Computed values

GGA-PBE run on 2H-WS₂, neutral interstitial O atom, 24-site supercell, μ_S at the S-rich limit (remark: doubtful: it includes the strain energy of another functional's geometry) finished: defect formation energy = 0.37 eV
HSE06@PBE run on Al₂GaP₂As(010) in No. 44, t_film = 11.7 Å finished: ionization energy = 5.73 eV